DFT results

With PET-OMAD-S (machine-learned potential), we obtain for substitutional gallium on the tin site (Ga(Sn)) in MgSnPAs in I2_12_12_1, orthorhombic (1 in 8) a substitution energy E_sub of 0.00 eV.
Calculations on Zn substituting for B in LiBC4N4 in P-43m (1 in 4) with r2SCAN yield a substitution energy E_sub of 4.77 eV.